First-principles data

Crystal	Symmetry	Case	Functional	Electronic density of states near the Fermi level (within about 0.4 eV) [states/eV per atom]
Hf4NbC4	I4/m	point defect Mo_Nb, substitution level 1/4	r2SCAN+rVV10	0.386
HfNiAl5	P4/mmm	point defect Zr_Hf, substitution level 1/4	r2SCAN-L	0.367